DFT results

wurtzite-type GaN with zinc substituted on 8.33% and silicon on 8.33% of the cation sites ((0001) film at 0% biaxial strain, one quasi-random Ga40Zn4Si4N48 cell, single domain) was studied in r2SCAN (remark: not checked against measurements), where its elastic constant C11 equals 357 GPa, its elastic constant C12 equals 132 GPa, its elastic constant C13 equals 96 GPa, its elastic constant C33 equals 390 GPa and its elastic constant C44 equals 96 GPa.

Within LDA, polar Pca2₁ ZrO2 with cation-site Ta and anion-site N fractions of 6.25% and 3.12% respectively (stress-free, one quasi-random Zr30Ta2O62N2 cell, single domain, axis 1 the long one and 3 along the polarization as counted from fluorite) (remark: not checked against measurements) is found to have an elastic constant C11 of 405 GPa, an elastic constant C22 of 399 GPa, an elastic constant C33 of 385 GPa, an elastic constant C23 of 137 GPa, an elastic constant C13 of 129 GPa and an elastic constant C12 of 165 GPa.

polar orthorhombic (Pca21) HfO2 with Y on 6.25% of the cation sites and compensating vacancies on 1.56% of the O sites ((001) film at -2% biaxial strain, one quasi-random Hf30Y2O63 cell, single domain, axis 1 the long one and 3 along the polarization as counted from fluorite) was studied in LDA (remark: not checked against measurements), where its elastic constant C11 equals 460 GPa, its elastic constant C22 equals 407 GPa, its elastic constant C33 equals 428 GPa, its elastic constant C23 equals 156 GPa, its elastic constant C13 equals 158 GPa and its elastic constant C12 equals 212 GPa.

gadolinium- and scandium-doped Pca2_1 ZrO2 with the two dopants on 6.25% and 6.25% of the cation sites respectively and 3.12% of the O sites vacant for charge compensation (stress-free, one quasi-random Zr28Gd2Sc2O62 cell, single domain, axis 1 the long one and 3 along the polarization as counted from fluorite) was studied in PBEsol (remark: not checked against measurements; a more distorted form of the stress-free polar phase is lower), where its elastic constant C11 equals 331 GPa, its elastic constant C22 equals 354 GPa, its elastic constant C33 equals 362 GPa, its elastic constant C23 equals 126 GPa, its elastic constant C13 equals 116 GPa and its elastic constant C12 equals 140 GPa.